LAK ΔSCF on r2SCAN geometries run on non-crystalline InGaZnO4, Zn atom (with a share of the trapped electrons; neighbours O at 1.99, 2.00 and 2.02 Å; nearest metal Ga at 2.44 Å; 1.86 Å from the defect) at an O vacancy holding one H (charge -1; as H on metal; the missing O was bonded to 3 In and 1 Ga; nearest metals Ga at 1.5 Å, Zn at 1.9 Å, Ga at 2.2 Å, Zn at 3.2 Å and Ga at 3.3 Å) (remark: not checked against measurements; a learned potential made the glass; metals trap two of the electrons, and in HSE06 such forms are almost never as stable as charge +1; without the cell's charged background, about 0.2 eV higher per unit of positive charge) finished: Zn 2p core-level shift (CLS) from the mean Zn binding energy in the pristine film = -0.51 eV